1. AgCuBeSnTe₄ (space group I4̄, tetragonal), temperature: 300, mass of: Ag, mass: 197.0: Boltzmann equation in r2SCAN+rVV10, with Ag's mass set to 197 mean lattice thermal conductivity at 300 K by the Boltzmann equation in r2SCAN, with one element's mass changed 3.23 W/(m K), lattice thermal conductivity in its best direction at 300 K by the Boltzmann equation in r2SCAN, with one element's mass changed 3.41 W/(m K), lattice thermal conductivity in its worst direction at 300 K by the Boltzmann equation in r2SCAN, with one element's mass changed 2.86 W/(m K), ratio of the best direction's lattice thermal conductivity to the worst's at 300 K by the Boltzmann equation in r2SCAN, with one element's mass changed 1.19, mean lattice thermal conductivity with one isotope of each element at 300 K by the Boltzmann equation in r2SCAN, with one element's mass changed 3.26 W/(m K), mean width of the phonons, as a share of their frequency, at 300 K by the Boltzmann equation in r2SCAN, with one element's mass changed 1.85 %
2. zinc-blende MgSe (space group F4̄3m, cubic), temperature: 300, mass of: Se, mass: 127.6: Boltzmann equation in r2SCAN+rVV10, with Se's mass set to 127.6 mean lattice thermal conductivity at 300 K by the Boltzmann equation in r2SCAN, with one element's mass changed 23.20 W/(m K), lattice thermal conductivity in its best direction at 300 K by the Boltzmann equation in r2SCAN, with one element's mass changed 23.20 W/(m K), lattice thermal conductivity in its worst direction at 300 K by the Boltzmann equation in r2SCAN, with one element's mass changed 23.20 W/(m K), ratio of the best direction's lattice thermal conductivity to the worst's at 300 K by the Boltzmann equation in r2SCAN, with one element's mass changed 1.00, mean lattice thermal conductivity with one isotope of each element at 300 K by the Boltzmann equation in r2SCAN, with one element's mass changed 25.84 W/(m K), mean width of the phonons, as a share of their frequency, at 300 K by the Boltzmann equation in r2SCAN, with one element's mass changed 0.66 %
3. Cu₂ZnSiTeS₃ (space group Cm, monoclinic), temperature: 300, mass of: S, mass: 127.6: Boltzmann equation in r2SCAN, with S's mass set to 127.6 mean lattice thermal conductivity at 300 K by the Boltzmann equation in r2SCAN, with one element's mass changed 4.98 W/(m K), lattice thermal conductivity in its best direction at 300 K by the Boltzmann equation in r2SCAN, with one element's mass changed 5.84 W/(m K), lattice thermal conductivity in its worst direction at 300 K by the Boltzmann equation in r2SCAN, with one element's mass changed 4.52 W/(m K), ratio of the best direction's lattice thermal conductivity to the worst's at 300 K by the Boltzmann equation in r2SCAN, with one element's mass changed 1.29, mean lattice thermal conductivity with one isotope of each element at 300 K by the Boltzmann equation in r2SCAN, with one element's mass changed 5.11 W/(m K), mean width of the phonons, as a share of their frequency, at 300 K by the Boltzmann equation in r2SCAN, with one element's mass changed 1.65 %
4. CoAlO₃ (space group R3c, rhombohedral), temperature: 300, mass of: Co, mass: 27.0: Boltzmann equation in r2SCAN, with Co's mass set to 27 mean lattice thermal conductivity at 300 K by the Boltzmann equation in r2SCAN, with one element's mass changed 63.53 W/(m K), lattice thermal conductivity in its best direction at 300 K by the Boltzmann equation in r2SCAN, with one element's mass changed 72.06 W/(m K), lattice thermal conductivity in its worst direction at 300 K by the Boltzmann equation in r2SCAN, with one element's mass changed 59.27 W/(m K), ratio of the best direction's lattice thermal conductivity to the worst's at 300 K by the Boltzmann equation in r2SCAN, with one element's mass changed 1.22, mean lattice thermal conductivity with one isotope of each element at 300 K by the Boltzmann equation in r2SCAN, with one element's mass changed 63.67 W/(m K), mean width of the phonons, as a share of their frequency, at 300 K by the Boltzmann equation in r2SCAN, with one element's mass changed 0.34 %
5. Rb₂Hg₂Cd₄Te₇ (space group P4₂nm, tetragonal), temperature: 300, mass of: Rb, mass: 132.9: Boltzmann equation in r2SCAN, with Rb's mass set to 132.9 mean lattice thermal conductivity at 300 K by the Boltzmann equation in r2SCAN, with one element's mass changed 0.29 W/(m K), lattice thermal conductivity in its best direction at 300 K by the Boltzmann equation in r2SCAN, with one element's mass changed 0.42 W/(m K), lattice thermal conductivity in its worst direction at 300 K by the Boltzmann equation in r2SCAN, with one element's mass changed 0.22 W/(m K), ratio of the best direction's lattice thermal conductivity to the worst's at 300 K by the Boltzmann equation in r2SCAN, with one element's mass changed 1.90, mean lattice thermal conductivity with one isotope of each element at 300 K by the Boltzmann equation in r2SCAN, with one element's mass changed 0.29 W/(m K), mean width of the phonons, as a share of their frequency, at 300 K by the Boltzmann equation in r2SCAN, with one element's mass changed 7.31 %
6. SrBe3O4 (space group P-62c), temperature: 300, mass of: Sr, mass: 16.0: Boltzmann equation in r2SCAN, with Sr's mass set to 16 mean lattice thermal conductivity at 300 K by the Boltzmann equation in r2SCAN, with one element's mass changed 11.82 W/(m K), lattice thermal conductivity in its best direction at 300 K by the Boltzmann equation in r2SCAN, with one element's mass changed 12.06 W/(m K), lattice thermal conductivity in its worst direction at 300 K by the Boltzmann equation in r2SCAN, with one element's mass changed 11.35 W/(m K), ratio of the best direction's lattice thermal conductivity to the worst's at 300 K by the Boltzmann equation in r2SCAN, with one element's mass changed 1.06, mean lattice thermal conductivity with one isotope of each element at 300 K by the Boltzmann equation in r2SCAN, with one element's mass changed 11.85 W/(m K), mean width of the phonons, as a share of their frequency, at 300 K by the Boltzmann equation in r2SCAN, with one element's mass changed 1.80 %
7. Cs₂RbBiTe₃ (space group P2₁3, cubic), temperature: 300, mass of: Rb, mass: 132.9: Boltzmann equation in r2SCAN+rVV10, with Rb's mass set to 132.9 mean lattice thermal conductivity at 300 K by the Boltzmann equation in r2SCAN, with one element's mass changed 0.15 W/(m K), lattice thermal conductivity in its best direction at 300 K by the Boltzmann equation in r2SCAN, with one element's mass changed 0.15 W/(m K), lattice thermal conductivity in its worst direction at 300 K by the Boltzmann equation in r2SCAN, with one element's mass changed 0.15 W/(m K), ratio of the best direction's lattice thermal conductivity to the worst's at 300 K by the Boltzmann equation in r2SCAN, with one element's mass changed 1.00, mean lattice thermal conductivity with one isotope of each element at 300 K by the Boltzmann equation in r2SCAN, with one element's mass changed 0.15 W/(m K), mean width of the phonons, as a share of their frequency, at 300 K by the Boltzmann equation in r2SCAN, with one element's mass changed 6.84 %
8. Zn₂Pt₂GeO₈ (space group C2/m, monoclinic), temperature: 300, mass of: Pt, mass: 73.0: Boltzmann equation in r2SCAN, with Pt's mass set to 73 mean lattice thermal conductivity at 300 K by the Boltzmann equation in r2SCAN, with one element's mass changed 22.20 W/(m K), lattice thermal conductivity in its best direction at 300 K by the Boltzmann equation in r2SCAN, with one element's mass changed 29.96 W/(m K), lattice thermal conductivity in its worst direction at 300 K by the Boltzmann equation in r2SCAN, with one element's mass changed 8.47 W/(m K), ratio of the best direction's lattice thermal conductivity to the worst's at 300 K by the Boltzmann equation in r2SCAN, with one element's mass changed 3.54, mean lattice thermal conductivity with one isotope of each element at 300 K by the Boltzmann equation in r2SCAN, with one element's mass changed 22.65 W/(m K), mean width of the phonons, as a share of their frequency, at 300 K by the Boltzmann equation in r2SCAN, with one element's mass changed 1.10 %